When Ho3Rh9Sn3Si2 (P-62m) is calculated with DFT (r2SCAN), the V/N is 17 Å³ per atom.